Q: What does DFT-HSE06 give for CaCuSi2 (Cmcm)?
A: The density of states within about 0.4 eV of the Fermi energy is 0.230 states/eV per atom.

Task: estimate the DFT-r2SCAN result for the $\mathrm{Na_{Ta}}^{0}$ defect (site 1 of 2) in NaSr$_2$Ta$_3$O$_9$ (P$\bar{3}$m1, trigonal) (45-atom cell) (remark: doubtful: the average over energy may be far from the value at the Fermi level itself, and can even change the other way).
Answer: density of states within about 0.4 eV of the Fermi energy 0.125 states/eV per atom

Task: estimate the SOGGA11 result for InGa3N2Sb2 (C2).
Answer: density of states within about 0.4 eV of the Fermi energy 0.104 states/eV per atom

Q: What does DFT (LDA) give for MgAg2Cu (Fmmm)?
A: The density of states within about 0.4 eV of the Fermi energy is 0.290 states/eV per atom.